We ran DFT (PBEsol) on a slab model of the (0001) surface of Mn<sub>2</sub>Bi<sub>3</sub> (approximately 9 Å thick) and found that its total magnetic moment per atom is 1.3 Bohr magnetons per atom.
When Heusler ErPd2Sn is calculated with DFT (PBEsol), the total magnetic moment per atom is 0.7 Bohr magnetons per atom.
When a (0001) slab of MnCo<sub>3</sub> in R-3m (film thickness 15.8 Å) is calculated with DFT (PBEsol) (remark: doubtful: the cells may be in different spin or electronic states, so their differences needn't come from the stated change), the total magnetic moment per atom is 0.6 Bohr magnetons per atom.
We ran HSE06+SOC on a (0001) slab of AmCl<sub>3</sub> in P6<sub>3</sub>/m (film thickness 4.1 Å) and found that its total magnetic moment per atom is 1.3 Bohr magnetons per atom.
When Fe<sub>2</sub>Co<sub>5</sub>Ni<sub>2</sub>Si in P4/mmm is calculated with DFT (PBEsol), the total magnetic moment per atom is 1.2 Bohr magnetons per atom.
We ran r²SCAN+rVV10 on a (100) slab of TaCo<sub>4</sub>Ga<sub>3</sub> in I4/mmm (film thickness 8.2 Å) and found that its total magnetic moment per atom is 0.4 Bohr magnetons per atom.
When the (1 0 0) surface of tetragonal PrCu2Sn2 in P4/nmm (4.4 Å thick film) is calculated with PBEsol+SOC, the total magnetic moment per atom is 0.4 Bohr magnetons per atom.
We ran DFT (r2SCAN) on V<sub>4</sub>CoOs<sub>3</sub> in Im-3m and found that its total magnetic moment per atom is 0.5 Bohr magnetons per atom.